Calculated properties

Formula, Space group, System, Method, Remark, Result
monoclinic TiAlV2C4 (titanium aluminum vanadium carbide), "C2/m, No. 12", "(010) face, film thickness 5.9 Å", PBEsol, -, electronic density of states near the Fermi level (within about 0.2 eV) 0.421 states/eV per atom
monoclinic CuHgInTe3 (copper mercury indium telluride), "Cm, No. 8", "(010) face, film thickness 4.4 Å", HSE06, -, computed Eg 1.9 eV
tetragonal Pt5PbP (platinum lead phosphide), "P4/mmm, No. 123", -, r2SCAN, -, electronic density of states near the Fermi level (within about 0.4 eV) 0.350 states/eV per atom
Li2Ba2SbBi, P-6m2, "(11-20) surface, 4.9 Å film", LDA, -, E_vac − E_CBM 2.4 eV
orthorhombic V11Cr intermetallic, "Cmmm, No. 65", "(010) face, film thickness 18.8 Å", HSE06, -, electronic density of states near the Fermi level (within about 0.2 eV) 1.148 states/eV per atom
(110)-oriented cubic Ba2PoMnO6 surface, "Fm-3m, No. 225", film thickness 8.7 Å, vdW-DF-C09, not the ground state; doubtful: it includes the strain energy of another functional's geometry, surface energy γ 1.6 J/m²
tetragonal TiNi2Al5 intermetallic, "I4/mmm, No. 139", -, PET-OMat-S (machine-learned potential), without LO-TO splitting, maximum zone-center phonon frequency (no LO-TO splitting) 359 cm^-1
triclinic Rb3RhF6 (rubidium rhodium fluoride), "P-1, No. 2", "neutral missing Rb atom (6-fold site), relative to the pure elements, supercell of 30 atoms", PBEsol, -, formation enthalpy 3.2 eV